DFT results

* Ag$_{2}$GeTeO$_{6}$ (space group R3): r2SCAN m$_{e}$* (∥ ab) 0.28 m_e, electron effective mass along the c axis 0.30 m_e
* Sn$_{3}$Pt$_{4}$PdSr$_{2}$ (space group P-4m2): r2SCAN CIE 1976 lightness 78, CIELAB red-green coordinate a* 4, b* coordinate in CIELAB colour space 7, C* 8